DFT results

Compound  Space group  System  Functional  Remark  Result
CaBeSi2As4  I-4  -  PBEsol+D3  -  formation energy per atom -0.18 eV atom⁻¹
Nb2NiSi2  Immm  -  DFT-LDA  -  density of states N(E) averaged over approximately EF ± 0.2 eV 0.292 states/eV per atom
VRh  Cmmm  +1.6% [001] uniaxial strain, lateral dimensions fixed  hybrid DFT (HSE06)  without LO-TO splitting  maximum zone-center phonon frequency (no LO-TO splitting) 362 cm-1
Pt3TeS2Se3  Cm  -  rev-vdW-DF2  -  density of states N(E) averaged over approximately EF ± 0.4 eV 0.233 states/eV per atom
Ca2MgBiAs  Cmc2_1  -  DFT (PBEsol)  -  formation energy per atom -0.90 eV atom⁻¹
ZrNiSi  Pnma  -  DFT (PBEsol)  -  Debye temperature from elastic constants 536.3 K
TiPd3  I4/mmm  -  AM05  -  calculated Eg 0.00 eV
BaSrBiTaO6  Cm  -  HSEsol  doubtful: it includes the strain energy of another functional's geometry  ΔH_mix relative to Ba2BiTaO6 (C2/m) and Sr2BiTaO6 (C2/m) 4.689 meV/atom